{"compound": "ordered Hf0.5Ti0.5SnC2", "space_group": "P3m1", "system": "-2% biaxial strain in the (11-20) plane", "method": "r²SCAN", "static dielectric constant κ": 16.8}
{"compound": "B6PSb5", "space_group": "P31m", "system": "+1.5% shear strain between [11-20] and [0001]", "method": "r²SCAN", "remark": "doubtful", "static dielectric constant κ": 11.1}
{"compound": "Au3CsP2Rb2", "space_group": "R-3m", "method": "GGA-PBEsol", "remark": "doubtful", "static dielectric constant κ": 13.2}
{"compound": "Cd3PbS2Se2", "space_group": "C2", "method": "r²SCAN", "static dielectric constant κ": 11.1}
{"compound": "F3FrK2", "space_group": "P-3m1", "system": "+1.2% uniaxial strain along [0001]", "method": "r²SCAN", "static dielectric constant κ": 7.2}
{"compound": "RbMgN3O6", "space_group": "R3", "method": "GGA-PBEsol", "static dielectric constant κ": 7.1}
{"compound": "CaBeSi2N4", "space_group": "I-4", "method": "r²SCAN+D4", "static dielectric constant κ": 19.9}
{"compound": "H6MgNaRh", "space_group": "F-43m", "method": "AM05", "static dielectric constant κ": 14.8}
{"compound": "β-Ga2O3", "space_group": "C2/m", "method": "r²SCAN", "static dielectric constant κ": 10.9, "observed": "static permittivity 10 (β, monoclinic)"}
{"compound": "AlO8ScTa2", "space_group": "Imm2", "method": "GGA-PBEsol", "static dielectric constant κ": 42.3}
{"compound": "Mg3O7Zn4", "space_group": "R3m", "system": "+3% biaxial strain in the (0001) plane, other dimensions held", "method": "GGA-PBEsol", "remark": "doubtful", "static dielectric constant κ": 9.2}
{"compound": "ordered Sr0.8Ba0.2Te", "space_group": "I4/mmm", "method": "r²SCAN", "static dielectric constant κ": 11.0}
{"compound": "AgAlGaKS4", "space_group": "I-4", "method": "r²SCAN", "static dielectric constant κ": 8.0}
{"compound": "ordered Cs0.5K0.5AsO2", "space_group": "C2", "method": "GGA-PBEsol", "static dielectric constant κ": 27.6}
{"compound": "moissanite-6H (silicon carbide)", "system": "+3% biaxial strain in the (11-20) plane, other dimensions held", "method": "GGA-PBEsol", "static dielectric constant κ": 11.0, "observed": "unstrained SiC (6H, P63mc): static permittivity 9.66 (300 K)"}
{"compound": "ordered Ba0.25Sr0.75ClF", "space_group": "I4mm", "method": "GGA-PBEsol", "static dielectric constant κ": 9.3}
{"compound": "GaAl6P4As3", "space_group": "R3m", "method": "GGA-PBEsol", "static dielectric constant κ": 11.3}
{"compound": "La3S3Se2TeTl3", "space_group": "Cm", "system": "+5.4% shear strain between [100] and [010]", "method": "GGA-PBEsol", "static dielectric constant κ": 21.6}
{"compound": "ordered MgSe0.5Te0.5", "space_group": "I-42d", "system": "-2.4% biaxial strain in the (001) plane", "method": "r²SCAN", "static dielectric constant κ": 7.0}
{"compound": "gallium vanadate", "space_group": "Fd-3m", "method": "r²SCAN", "static dielectric constant κ": 11.3}
{"compound": "I6KLaNa2", "space_group": "R3", "system": "+1.5% biaxial strain in the (0001) plane, other dimensions held", "method": "r²SCAN", "static dielectric constant κ": 6.8}
{"compound": "O8Pt3Sn", "space_group": "C2/m", "method": "GGA-PBEsol", "remark": "doubtful", "static dielectric constant κ": 15.3}
{"compound": "ordered Ba0.5Ca0.5F2", "space_group": "I41/amd", "method": "GGA-PBEsol", "static dielectric constant κ": 9.6}
{"compound": "CaTe", "space_group": "P63/mmc", "system": "at 1.5 GPa", "method": "GGA-PBEsol", "static dielectric constant κ": 12.0}
{"compound": "CdF6Th", "space_group": "Fm-3m", "method": "r²SCAN", "static dielectric constant κ": 5.6}
{"compound": "CsF7LuSc", "space_group": "Amm2", "method": "GGA-PBEsol", "static dielectric constant κ": 9.4}
{"compound": "Cd2Mg3S6Zn", "space_group": "P3m1", "method": "GGA-PBEsol", "static dielectric constant κ": 8.1}
{"compound": "B3 beryllium selenide", "system": "at 10 GPa", "method": "SOGGA11", "static dielectric constant κ": 7.6}
{"compound": "LuNaTe2", "space_group": "R-3m", "method": "GGA-PBEsol", "static dielectric constant κ": 15.6}
{"compound": "AlCd2LiO4", "space_group": "I-42m", "method": "GGA-PBEsol", "static dielectric constant κ": 9.2}
{"compound": "MgZn3Te4", "space_group": "P-43m", "system": "+1.5% biaxial strain in the (110) plane", "method": "r²SCAN", "static dielectric constant κ": 10.0}
{"compound": "HfO6SnTi", "space_group": "P312", "method": "r²SCAN", "static dielectric constant κ": 31.7}